Computed values

r2SCAN run on ZnCdAs2O7 (P1) finished: average distance between Cd and its 5 nearest neighbours = 2.295 Å